Simulation summary

r²SCAN predicts that Al₃Na₄Si₃O₁₂Cl (space group P-43n, No. 218) has a magnetic moment of 0.0 μB/atom.

a calculation of effective masses (r2SCAN on HSE06's structure, without spin-orbit coupling) predicts that Hf₃Ba₄PoO₁₂ (space group I4/m, No. 87) has a hole mass in the heaviest direction of 5.85 mₑ, a holes' distance to the next band at their edge of 1.61 eV, an electrons' least distance to the next band, among the states near their edge of 0.43 eV, a holes' least distance to the next band, among the states near their edge of 1.41 eV, a distance from the electrons' edge to the other spin's of 0.00 eV and a distance from the holes' edge to the other spin's of 0.00 eV.

r²SCAN predicts that AlNaSi₂O₆ (space group P4₃2₁2, No. 96) has a magnetic moment of 0.0 μB/atom.

r2SCAN+rVV10 gives Cu₄BaAs₂ (space group R-3m, No. 166) a formation energy of -0.4 eV/atom.

r2SCAN+rVV10 gives LiSm3SiS7 (space group P63) a hydrostatic piezoelectric coefficient of 1.4 pC/N, a least principal strain coefficient in a field along the polar axis of -9.7 pC/N, a largest piezoelectric shear coefficient of 24.3 pC/N and a largest coupling of a shear thickness vibration of 9.7 %.

GGA-PBEsol predicts that Be₃MoB₂ (space group P6/mmm, No. 191) has a volume of 8 Å³/atom.

r²SCAN gives TiRh3 (space group Pm-3m) a width of the hyperbolic range of photon energy of 0.00 eV, a chroma C* of 6, a lightness L* of 84, a redness a* of 4, a yellowness b* of -5 and a least plasma energy over polarisations of 6.19 eV.

HSE gives UBaO₂F₄ (space group P-1, No. 2) a calculated least direct gap of 4.99 eV.